F_O in amorphous In-Ga-Zn-O (In:Ga:Zn = 1:1:2), O site, original bond lengths Ga–O 1.92 Å, Zn–O 1.94 and 2.03 Å, In–O 2.20 Å by hybrid DFT (HSE06) (remark: a learned potential made the glass; not checked against measurements; one site in one model) → reaction energy ΔE for V_O (charge 0) + ½F$_{2}$ → filled site (charge +1) with E$_{F}$ at the conduction band minimum (negative if favourable) -4.45 eV, reaction energy ΔE for V_O (charge +2) + ½F$_{2}$ → filled site (charge +1) with E$_{F}$ at the conduction band minimum (negative if favourable) -4.44 eV
nitrogen substituting for oxygen in amorphous In$_{2}$O$_{3}$, O site originally coordinated by three In atoms at 2.09, 2.10 and 2.17 Å by HISS (remark: a learned potential made the glass; not checked against measurements, and a related check on crystals missed; one site in one model) → reaction energy ΔE for V_O (charge 0) + ½N$_{2}$ → filled site (charge -1) with E$_{F}$ at the conduction band minimum (negative if favourable) 0.82 eV, reaction energy ΔE for V_O (charge +2) + ½N$_{2}$ → filled site (charge -1) with E$_{F}$ at the conduction band minimum (negative if favourable) 1.06 eV
chlorine substituting for oxygen in amorphous Ga$_{2}$O$_{3}$, O site originally coordinated by three Ga atoms at 1.86, 1.86 and 1.91 Å by DFT (r2SCAN) (remark: a learned potential made the glass; not checked against measurements; one site in one model) → reaction energy ΔE for V_O (charge 0) + ½Cl$_{2}$ → filled site (charge +1) with E$_{F}$ at the conduction band minimum (negative if favourable) -1.18 eV, reaction energy ΔE for V_O (charge +2) + ½Cl$_{2}$ → filled site (charge +1) with E$_{F}$ at the conduction band minimum (negative if favourable) -3.46 eV
N_O in low-density a-InGaZnO$_{4}$ (5.53 g/cm³), mean across sites by DD-PBE0 (remark: a learned potential made the glass; not checked against measurements, and a related check on crystals missed; the sites that gave a value needn't be typical) → reaction energy ΔE for V_O (charge 0) + ½N$_{2}$ → filled site (charge -1) with E$_{F}$ at the conduction band minimum (negative if favourable) 0.04 eV, reaction energy ΔE for V_O (charge +2) + ½N$_{2}$ → filled site (charge -1) with E$_{F}$ at the conduction band minimum (negative if favourable) -1.24 eV
Cl on O's site in amorphous In-Ga-Zn oxide (In:Ga:Zn = 3:2:1), at an O site originally bonded to Ga at 1.82 Å, Zn at 1.88 Å, In at 2.14 Å by HISS (remark: a learned potential made the glass; not checked against measurements; one site in one model) → reaction energy ΔE for V_O (charge 0) + ½Cl$_{2}$ → filled site (charge +1) with E$_{F}$ at the conduction band minimum (negative if favourable) -1.71 eV, reaction energy ΔE for V_O (charge +2) + ½Cl$_{2}$ → filled site (charge +1) with E$_{F}$ at the conduction band minimum (negative if favourable) -2.35 eV
amorphous indium zinc oxide (2:1 In:Zn) with one O replaced by N, site-averaged (n = 4), host O bonded to 3 In and 1 Zn before substitution by hybrid DFT (HSE06) (remark: a learned potential made the glass; not checked against measurements, and a related check on crystals missed) → reaction energy ΔE for V_O (charge +2) + ½N$_{2}$ → filled site (charge -1) with E$_{F}$ at the conduction band minimum (negative if favourable) 2.25 eV
F_O in amorphous In-Ga-Zn-O (In:Ga:Zn = 1:2:1), 3-fold O site, pre-defect distances 1.84/1.87 Å to Ga and 2.33 Å to Zn by HSE06 (relaxed in HSE06) (remark: a learned potential made the glass; not checked against measurements; one site in one model) → reaction energy ΔE for V_O (charge 0) + ½F$_{2}$ → filled site (charge +1) with E$_{F}$ at the conduction band minimum (negative if favourable) -4.48 eV, reaction energy ΔE for V_O (charge +2) + ½F$_{2}$ → filled site (charge +1) with E$_{F}$ at the conduction band minimum (negative if favourable) -4.67 eV
amorphous gallium zinc oxide (1:5 Ga:Zn) with one O replaced by Cl, where the host O had one 1.82 Å bond to Ga and three bonds to Zn of 1.94, 2.07 and 2.11 Å by DD-PBE0 (remark: a learned potential made the glass; not checked against measurements; one site in one model) → reaction energy ΔE for V_O (charge 0) + ½Cl$_{2}$ → filled site (charge +1) with E$_{F}$ at the conduction band minimum (negative if favourable) -0.54 eV, reaction energy ΔE for V_O (charge +2) + ½Cl$_{2}$ → filled site (charge +1) with E$_{F}$ at the conduction band minimum (negative if favourable) -2.28 eV